Computed values

crystal	space group	method	result
Mg2BaSb2	I4/mmm	r2SCAN+rVV10 shifted to the HSE06 gap	calculated onset above band gap 0.68 eV; onset of direct absorption at 10 per μm 2.23 eV; direct absorption at 589 nm 5.0 per μm; efficiency of an ideal solar cell 0.5 μm thick by direct absorption 15.0 %
Zn2Cu3Ni4	C2/m	r2SCAN	interband ε2 (3 eV) 12; interband ε2 (5 eV) 8.5